Computed values

- BaCuBiSe₃ (space group P2₁/m): N12 electron effective mass m* 0.28 m_e
- BaRh₂Si₉ (space group P1̄), neutral rhodium vacancy defect (site 1 of 2), 48-atom supercell, referenced to the pure elements: DFT-PBEsol E_form 4.25 eV
- In₃Ga₃Se₈ (space group R3̄m), neutral gallium on the selenium site (next to 2 Ga and 2 In), 28-atom supercell, referenced to the pure elements: DFT-r2SCAN E_form 1.06 eV
- MgSc5Ir4 (space group P4/mmm): DFT-PBEsol N(E) within ~0.2 eV of EF 0.356 states/eV per atom
- (110) W₂Mo₃ surface (space group I4/mmm), 6.7 Å thin film: DFT-r2SCAN N(E) within ~0.2 eV of EF 0.856 states/eV per atom
- CsKNa₂Te₂ (space group C2/m), lead on the sodium site, sublattice concentration 1/8: DFT-HSE06 (remark: doubtful) calculated maximum gap around the Fermi energy 1.288 eV
- GeGaBiSe (space group P3m1): HSE06+D3 calculated energy band gap 0.60 eV
- MgPd₄Sn₂ (space group R3̄m), copper on the palladium site (5-fold site), sublattice concentration 1/16: DFT-r2SCAN substitutional energy 1.00 eV
- Nb3Ir (space group Pm-3n), Pt substituting for Ir, 1 in 8: DFT-HSE06 N(E) within ~0.4 eV of EF 0.548 states/eV per atom
- K₂H₆SnO₆ (space group R3̄), neutral hydrogen vacancy defect, supercell of 60 atoms: DFT-HSE06 average outward displacement of the defect's nearest neighbors 0.162 Å, largest host-atom relaxation distance 0.171 Å
- MgCd₂HgTe₄ (space group Amm2), zinc on the cadmium site, sublattice concentration 1/8: DFT-r2SCAN a 4.611 Å, length of lattice vector b 9.194 Å, lattice constant c 13.02 Å, mean dopant–neighbour distance over the 4 closest atoms 2.676 Å, ΔV/V (per-atom volumes) -1.288 %
- Ca₄Ir (space group Pm3̄m), gold on the iridium site, sublattice concentration 1/8: DFT-HSE06 substitutional energy -1.01 eV
- Nb5Ir4Rh (space group P4/mmm), Pt substituting for Rh, 1 in 4: DFT-r2SCAN substitutional energy -0.64 eV
- La₂Rh₂Au (space group P4/mbm), neutral lanthanum on the gold site, 30-atom supercell, referenced to the pure elements: DFT-HSE06 (remark: doubtful: it includes the strain energy of another functional's geometry) E_form 0.79 eV
- Ir₂AlGaO₈ (space group Imm2): TM (remark: doubtful: it includes the strain energy of another functional's geometry) E_mix (ref. IrGaO₄ and IrAlO₄, both I41md) 2.663 meV atom⁻¹
- Cs₂Sb (space group Pnma), neutral antimony vacancy defect (11-fold site), supercell of 48 atoms: DFT-r2SCAN net spin magnetisation per cell 0.990 μB